DFT results

HSE06 gives Ga interstitial near the amorphous HfO2/amorphous InGaZn4O7 interface (distance to interface 2 = 0.1 Å, in a-HfO2, CN(O) = 5 at q = +3, CN(O) = 5 at q = +1) (remark: one site in one model; a metastable level; this method missed its lab check) a trap energy E_T − E_V for the +2/+1 transition, with respect to the a-InGaZn4O7 valence band of 2.11 eV, an E_C − E_t (+2/+1, a-InGaZn4O7) of 0.36 eV, a trap energy E_T − E_V for the +2/+1 transition, with respect to the a-HfO2 valence band of 2.13 eV and an E_C − E_t (+2/+1, a-HfO2) of 3.43 eV.